Simulation summary

Within GGA-PBEsol, the (112̄0) surface plane of IrRu [R3̄m] (6.7 Å film) is found to have a surface energy γ of 3.41 J/m^2.
Within GGA-PBE, neutral interstitial Hf in MoHfC [Pnma] (24-atom cell) is found to have a largest displacement magnitude among host-lattice atoms of 0.709 Å.